DFT results

WReSSe3 [Pmn21]
functional: rVV10
compression modulus: 52 GPa

CaSiN2 [No. 122]
functional: PBEsol
compression modulus: 143 GPa

Cs2LaBiSe4 [No. 10]
functional: PBEsol
compression modulus: 35 GPa

LuO2 [No. 12]
functional: PBEsol
compression modulus: 171 GPa